Computed values

DFT-r2SCAN gives the orthorhombic NbCrSn4 (001) surface (F222, No. 22) a surface energy σ of 0.8 J m⁻².
DFT-r2SCAN predicts that the monoclinic Ru2O5 (301) surface (C2/c, No. 15) has a surface energy σ of 1.1 J m⁻².